r²SCAN+rVV10 run on Hg3 S2 Se1 in Cmc21, (001) slab, a half-occupied layer of Hg termination above Hg finished: work function Φ = 5.34 eV
r²SCAN run on CaCuP in P63/mmc, (10-11) surface, ending in Cu over P finished: work function Φ = 4.01 eV
r²SCAN run on Hf2 In1 N1 in P63/mmc, (10-11) slab, In termination above Hf finished: work function Φ = 3.76 eV
r²SCAN run on Ir2 Nb5 Ti1 in P-4m2, (001) slab, Nb2Ir termination above Nb finished: work function Φ = 4.36 eV
r²SCAN run on Nb7Ru6B8 in P6/m, (11-20) surface, ending in Nb over NbB finished: work function Φ = 4.50 eV
r²SCAN run on Au1 Sr1 Zn3 in I4mm, (001) slab, Sr termination above Au finished: work function Φ = 2.31 eV
r²SCAN run on Cu2 O5 Sr2 in Pbam, (100) slab, a half-occupied layer of O termination above SrO finished: work function Φ = 6.01 eV
r²SCAN run on Nb7 P4 in C2/m, (010) slab, Nb7 P4 termination above Nb7 P4 finished: work function Φ = 3.92 eV
r²SCAN run on Ta3Ge in P42/n, (100) surface, ending in Ta over Ge and Ta finished: work function Φ = 4.05 eV
r²SCAN run on L10 TiRh, (001) slab, a half-occupied layer of Ti termination above Rh finished: work function Φ = 2.72 eV
r²SCAN run on Ge2 La1 Mg1 Pt1 in I-4m2, (103) slab, a half-occupied layer of Mg termination above Pt finished: work function Φ = 3.41 eV
r²SCAN run on Cr1 Mg1 Pd6 in P4/mmm, (112) slab, Cr1 Mg1 Pd6 termination above Cr1 Mg1 Pd6 finished: work function Φ = 4.69 eV
r²SCAN run on NdRh2P2 in P4/nmm, (101) surface, ending in P over Rh finished: work function Φ = 4.43 eV
r²SCAN run on mu-Ta7Fe6, (10-11) slab, a half-occupied layer of Ta termination above 2 Fe finished: work function Φ = 4.18 eV
r²SCAN run on Ba2 Cu3 O7 Yb1 in Pmmm, (010) slab, Cu3O4 termination above Ba2YbO3 finished: work function Φ = 6.25 eV
r²SCAN run on As1 Pd2 in Cmc21, (001) slab, Pd termination above As finished: work function Φ = 4.75 eV
r²SCAN run on C4 Hf3 Nb1 in R-3m, (0001) slab, a half-occupied layer of Nb termination above C finished: work function Φ = 2.99 eV
r²SCAN+rVV10 run on NaEu(C2O4)(SO3)·3H2O in P-1, (110) surface, ending in O (out of OH2) over H, OS, O, 2 H (out of OH2) and H finished: work function Φ = 5.34 eV
r²SCAN run on LiCa2InGe2 in Pnma, (101) surface, ending in Li over LiGe finished: work function Φ = 3.11 eV
r²SCAN run on Ru2CrGe in Fm-3m, (100) surface, ending in 2 Ru over CrGe finished: work function Φ = 4.08 eV
r²SCAN run on Fe1 Ga1 Rh1 Ti1 in F-43m, (100) slab, FeRh termination above TiGa finished: work function Φ = 4.32 eV
r²SCAN run on Al6 Ru1 in Cmcm, (110) slab, Al termination above 2 Al finished: work function Φ = 4.53 eV
r²SCAN run on B1 Nb5 Si3 in P63/mcm, (0001) slab, a half-occupied layer of Nb2B termination above Nb3Si3 finished: work function Φ = 3.50 eV
r²SCAN run on L12 TiPd3, (110) slab, TiPd termination above 2 Pd finished: work function Φ = 3.57 eV